Calculated properties

Q: What does PBEsol + Boltzmann transport with a constant mean free path give for Lu3Cu4Ge4 (Immm) (r2SCAN structure, axes a < b < c) (remark: not checked against measurements)?
A: The three-axis-averaged transverse orbital Δρ/ρ(0) at Bℓ = 100 T nm (ℓ the mean free path) is 1.6 %, the three-axis-averaged transverse orbital Δρ/ρ(0) at Bℓ = 1000 T nm (ℓ the mean free path) is 40 %, the longitudinal orbital MR ratio [ρ(B) − ρ(0)]/ρ(0) at Bℓ = 100 T nm, three-axis mean is 0.57 % and the longitudinal orbital MR ratio [ρ(B) − ρ(0)]/ρ(0) at Bℓ = 1000 T nm, three-axis mean is 8.7 %.

Task: estimate the DFT-HSE06 result for Sn replacing B (SnB) in hexagonal BN (with the pure elements as reservoirs) (remark: not checked against measurements).
Answer: formation energy for EF in the middle of the band gap 7.92 eV, favoured charge state with the Fermi energy at the middle of the band gap 0.00 e, defect formation energy at the valence band maximum (q = +1) 5.47 eV, defect formation energy at the valence band maximum (q = 0) 7.92 eV and defect formation energy at the valence band maximum (q = -1) 10.73 eV

Task: estimate the DFT-HSE06 result for an interstitial B atom (B(i)) in ordered In0.125Al0.875N (No. 8) (an ordered alloy) (remark: a lower state may be missing; the host's gap may be too narrow; this method missed its lab check).
Answer: (0/-) charge transition level above the VBM 4.20 eV and (0/-) charge transition level below the CBM 0.35 eV

Task: estimate the r2SCAN on r2SCAN+rVV10 geometries result for a C atom (in C3H6O2; bonded to 3 H and C) of reacted EtCOOH (turned into C4H9O2 (with CH3 from the slab, on Si)) on TMS-functionalized α-cristobalite SiO2(101) with 2.4 O-TMS and 2.4 OH per nm² (coverage 0.61 per nm²) (remark: one of several forms of this termination; other products may be lower).
Answer: ground-state Bader charge of C 0.01 e, atoms-in-molecules (AIM) charge on C with the core vacancy present and its charge counted -1.12 e and adsorbate Bader electron gain in the core-hole state (overstates charge transfer) 0.12

Task: estimate the DFT-r2SCAN result for an O atom (bonded to 3 Ga at 1.83 to 1.91 Å) in amorphous Ga-Zn oxide (Ga:Zn = 5:1) (defect-free, quenched sample 2) (remark: such values missed their lab check; a learned potential made the glass).
Answer: nuclear quadrupole coupling constant C_Q of ¹⁷O 5.78 MHz and quadrupolar asymmetry parameter ηQ 0.08

Q: What does r2SCAN with semicore states give for an In atom (bonded to 6 O at 2.12 to 2.26 Å) in amorphous In-Ga oxide (In:Ga = 1:5) (defect-free, quenched sample 2) (remark: such values missed their lab check, which had only other elements; a learned potential made the glass; the sign means little, as η is near 1)?
A: The ¹¹⁵In NQCC (C_Q) is -108 MHz.

Task: estimate the r2SCAN+rVV10 result for a free-standing (001) film of 5 cation layers cut from antipolar orthorhombic (Pbca) HfO2 (indexed on a 10.0 × 5.2 × 5.0 Å cell, bare) (remark: not checked against measurements).
Answer: mean cation–anion bond length in cation layer 1 (numbered from the surface, average of the two faces) 2.077 Å, mean cation–anion bond length in cation layer 2 (numbered from the surface, average of the two faces) 2.129 Å and mean cation–anion bond length in cation layer 3 (numbered from the surface, average of the two faces) 2.133 Å

Q: What does DFT-r2SCAN give for Sb at the Σ5 (210)[001] symmetric tilt grain boundary in fcc Cu (one solute atom per 0.86 nm²) (remark: this method missed its lab check)?
A: The impurity segregation energy from substitutional solution in bulk copper, energetically most favourable site (negative if bound) is -0.93 eV.

Q: What does DFT-HSE06 give for Ti replacing Ga (TiGa) in gallium nitride (GaN) (in its lowest form at each charge) (remark: not checked against measurements)?
A: The (+/0) charge transition level above the VBM is 2.96 eV, the pressure coefficient of ε(+1/0) − EV is 10 meV/GPa and the ∂(E_CBM − ε(+1/0))/∂P is 28 meV/GPa.

Task: estimate the PBE0-D3(BJ) on r2SCAN+rVV10 geometries result for the reaction Si-H + H2O → Si-OH + H2 of one molecule with one Si-H bond in a-Si:H with 10 at.% H (H12Si108 model) (at the bond with the lowest transition state found) (remark: barely checked against measurements; a learned potential made the glass; probably about 0.2 eV too low, to judge by coupled cluster on molecules).
Answer: Ea (from the molecule's lowest state next to the bond) 1.69 eV

Q: What does RPBE//rev-vdW-DF2 give for Mo(NH3)(OH)(ad) → Mo(NH2)(OH)(ad) + H(ad) on β-Mo2N(001) (Mo/N-terminated)?
A: The forward barrier Ea,fwd, referenced to the adsorbed reactant is 0.78 eV.

Task: estimate the DFT-PBEsol result for wurtzite ZnO with 75% Mg on the cation sublattice (stress-free, one quasi-random Mg36Zn12O48 cell) (remark: not checked against measurements).
Answer: c-axis longitudinal speed of sound under open-circuit conditions 7.28 km s⁻¹

Q: What does rev-vdW-DF2 give for the reaction Ti(CH3)Cl3(g) + 2 [AlI3]2(g) + 13/2 H2(g) → TiAl(s) + 3 AlCl(g) + CH4(g) + 12 HI(g) (remark: this method missed its lab check, putting depositions too far uphill)?
A: The ΔE_elec of reaction is 16.15 eV, the Gibbs free energy of reaction at 200 °C and 1 bar partial pressure of each gas is 11.08 eV, the Gibbs free energy of reaction at 300 °C and 1 bar partial pressure of each gas is 10.12 eV and the Gibbs free energy of reaction at 400 °C and 1 bar partial pressure of each gas is 9.17 eV.

Q: What does LAK + Landauer transport give for the (50-52) twin boundary in WC-type WC (remark: the same calculation in r2SCAN missed its lab check on pure metals' clean boundaries)?
A: The ASR (area-specific resistance) is 13.6 fΩ m², the average electron reflection coefficient is 73.7 % and the area-normalised Landauer conductance, G/A is 0.05423 ×10¹⁵ S/m².

Q: What does DFT (LDA) give for hexagonal wurtzite Al0.75Sc0.25N with a cation-site Mg fraction of 4.17% and an anion-site O fraction of 4.17% (stress-free, one quasi-random Al34Sc12Mg2N46O2 cell, single domain) (remark: not checked against measurements)?
A: The C11 is 316 GPa, the C12 is 153 GPa, the C13 is 135 GPa, the C33 is 217 GPa and the C44 is 100 GPa.

Q: What does LAK on r2SCAN geometries give for a Zn atom (bonded to 5 O; to 4 O without the defect; 3.81 Å from the defect) at interstitial H (charge -1; as H on metal; nearest metals Ga at 1.6 Å, Ga at 2.2 Å, In at 2.2 Å, Ga at 2.8 Å and Zn at 3.0 Å) in InGaZnO4 quenched into the amorphous state at 270 K ps⁻¹ (remark: such values missed their lab check; a learned potential made the glass; usually not the lowest form at this charge)?
A: The nuclear quadrupole coupling constant C_Q of ⁶⁷Zn is 24.8 MHz.

Q: What does transition-state theory on RPBE with r2SCAN+rVV10's prefactor give for a single Cu adatom on W(110) with Pb in a quarter of its top layer (remark: not checked against measurements; the added element's arrangement is assumed)?
A: The adatom hop rate per path along the easy diffusion direction at 25 °C is 6.7 s⁻¹, the adatom hop rate per path along the easy diffusion direction at 100 °C is 1800 s⁻¹, the adatom hop rate per path along the easy diffusion direction at 250 °C is 1e+06 s⁻¹ and the adatom hop rate per path along the easy diffusion direction at 400 °C is 3.5e+07 s⁻¹.

Q: What does HISS give for interstitial O near the interface of amorphous HfO2 on amorphous InGaZn4O7 (1.9 Å into the amorphous HfO2 from interface 1, bonded to 2 Hf + 1 O at charge +2, bonded to 4 Hf at charge -2, Fermi level at the VBM of amorphous InGaZn4O7, against O2 molecules) (remark: one site in one model; not checked against measurements)?
A: The E^f (q = +1) is -0.87 eV, the E^f (q = 0) is 0.79 eV, the E^f (q = -1) is 3.48 eV and the E^f (q = -2) is 5.40 eV.

Task: estimate the DFT-HSE06 result for amorphous indium gallium zinc oxide (In:Ga:Zn = 1:4:1 in atomic ratio) with interstitial oxygen (at a site where it rests at charge 0 as a peroxide ion, with O bonded to Ga at 2.03 Å, Ga at 2.10 Å, and O bonded to Zn at 2.03 Å, In at 2.17 Å, In at 2.25 Å, Fermi level at the conduction band minimum, against ½O2) (remark: a learned potential made the glass; not checked against measurements, and a related check on crystals missed; one site in one model).
Answer: defect formation energy E^f[X^q] for q = 0 0.91 eV and defect formation energy E^f[X^q] for q = -2 -2.05 eV

Q: What does harmonic transition-state theory on rev-vdW-DF2 give for detachment of the CCHCHCHCH ring from Mo(cyclo[CCHCHCHCH])* on Mo(110), with both the ring and Mo remaining adsorbed (remark: this method missed its lab check on barriers; the saddle has no imaginary mode on a rigid slab)?
A: The 200 °C forward rate constant, log10(k/s⁻¹) is 10.1, the 300 °C forward rate constant, log10(k/s⁻¹) is 10.5, the 400 °C forward rate constant, log10(k/s⁻¹) is 10.7 and the lg(k_rev/s⁻¹) at 300 °C, site-normalised, unit coverages is 10.3.

Q: What does r2SCAN+rVV10 give for the reaction GeH4 → GeH3* + H* on adsorbate-free Si0.5Ge0.5(100) with p(2×2) dimer buckling (1.22 nm² cell) (remark: not checked against measurements; one random arrangement of the alloy)?
A: The energy change of reaction from isolated reactants to adsorbed products is -1.81 eV.

Task: estimate the HSE06 on r2SCAN geometries result for an O atom (bonded to 3 Ga; 2.62 Å from the defect) at interstitial H (charge -1; as a hydroxyl; nearest metals Ga at 2.4 Å, Ga at 2.5 Å, Ga at 2.5 Å, Ga at 2.6 Å and Ga at 2.7 Å) in Ga2O3 in the amorphous phase (remark: such values missed their lab check; a learned potential made the glass; metals trap two of the electrons, and in HSE06 such forms are almost never as stable as charge +1; includes a lasting rearrangement of the glass).
Answer: nuclear quadrupole coupling constant C_Q of ¹⁷O 4.64 MHz

Q: What does PBE0-D3(BJ)/SMD//B3LYP-D4 with 12 explicit outer waters give for the dissociation of [RuO3(OH)(H2O)]⁻ into [RuO3(OH)2]²⁻ and H⁺ in water (remark: the same calculation in ωB97M-V/SMD missed its lab check; the method's mean absolute error on like measurements is 2.2 log units)?
A: The ionisation constant pKa at 25 °C is 6.8.

Q: What does B2GP-PLYP-D3(BJ)//ωB97X-D3(BJ) give for the gas-phase dissociative electron attachment e⁻ + IrCp → Ir⁻ + Cp (remark: not checked against measurements)?
A: The 0 K thermochemical threshold energy is 1.58 eV.

Q: What does PBEsol ΔSCF on HSE06 geometries give for a Si atom (bonded to 3 O at 1.54 to 1.56 Å; 2.2 Å from the defect's centre; 3.6 Å into the amorphous SiO2 from the interface) at an O vacancy (charge +2; 3.1 Å into the amorphous SiO2 from the interface) in a stack of a-HfO2 on a-SiO2 (remark: atoms' shifts narrowly missed their lab check; one small model of the interface; includes a wider rearrangement of the stack; a final state kept from drawing electrons into an empty level; the frozen core made Si's shifts 12% too large in test molecules)?
A: The Si 2p binding energy shift arising from final-state effects, relative to the average line inside the amorphous SiO2 in the absence of the defect is -0.18 eV.

Q: What does r2SCAN-D4//ωB97X-D3(BJ) give for gaseous Ga(OH)3 (name: trihydroxogallium) (remark: not checked against measurements)?
A: The first vertical ionization energy is 10.87 eV, the adiabatic IE is 10.52 eV, the AEA is 0.68 eV and the negative-ion vertical detachment energy is 1.99 eV.

Q: What does B2GP-PLYP-D3(BJ)//ωB97X-D3(BJ) give for the gas-phase dissociation Sn(OMe) → Sn + OCH3 (remark: not checked against measurements; an atom's spin-orbit lowering may be too small)?
A: The energy required to break the bond at T = 0 K is 3.19 eV.

Task: estimate the ωB97M-V//ωB97X-D3(BJ) result for the gas-phase oxidative addition RhCp(CO) + CH3CH2I → Rh(C2H5)CpI(CO) (remark: this method missed its lab check on activation energies; backside and radical paths weren't searched).
Answer: 298 K activation enthalpy for the singlet channel measured from the separated-reactant asymptote -14.8 kJ mol⁻¹

Q: What does DFT-r2SCAN give for the Σ5 (210)[001] symmetric tilt CSL boundary in L1₂ Al3Sc with Al substituted by Ti (substituting for Al 1.9 Å from the boundary plane, one solute atom per 1.12 nm²) (remark: not checked against measurements)?
A: The E_seg vs. substitutional solute in bulk Al3Sc (E_seg < 0: segregation favored) is -0.51 eV.

Q: What does r2SCAN+rVV10//rev-vdW-DF2 give for the reaction NbCp(CO)4* → Nb(cyclo[CCHCHCHCH])(CO)4* + H* on Si-terminated NbSi2(10-12) (remark: the same calculation in rev-vdW-DF2 missed its lab check; the surface itself rearranges; the barrier may be far too high, as the path may not begin at the reactant's lowest pose; only an estimate, as no saddle converged)?
A: The forward barrier Ea,fwd, referenced to the adsorbed reactant is 0.93 eV and the transition-state energy relative to the gas-phase reactant is -0.81 eV.

Task: estimate the ωB97M-V//PBE0-D3(BJ) result for the gas-phase reaction Co(MeCp)(CO)2 + H2 → CoH(CO)2 + MeCpH (remark: not checked against measurements; the products need a change of spin; oxidative addition wasn't searched).
Answer: ΔH‡ (298 K), one step, relative to separated reactants 206.6 kJ mol⁻¹, Gibbs free energy of activation at 298 K and 1 bar (one step, relative to separated reactants) 242 kJ mol⁻¹, Gibbs free energy of activation at 500 K and 1 bar (one step, relative to separated reactants) 266 kJ mol⁻¹ and Gibbs free energy of activation at 700 K and 1 bar (one step, relative to separated reactants) 291 kJ mol⁻¹

Task: estimate the RPBE + transition-state theory with r2SCAN vibrations result for vanadium silicide (VSi2) (No. 180) (0.2 at.% excess Si) (remark: the same calculation in r2SCAN missed its lab check on diffusion in compounds; leaves out a mechanism that could be faster; a lower path may exist).
Answer: Ea of V net-transport diffusivity (not tracer) at 300 °C, ∥ c 4.24 eV, log₁₀ of the c-axis V diffusivity for net mass transport (not the tracer diffusivity) in cm²/s at 100 °C -60.7, log₁₀ of the c-axis V diffusivity for net mass transport (not the tracer diffusivity) in cm²/s at 300 °C -40.8 and log₁₀ of the c-axis V diffusivity for net mass transport (not the tracer diffusivity) in cm²/s at 400 °C -35.2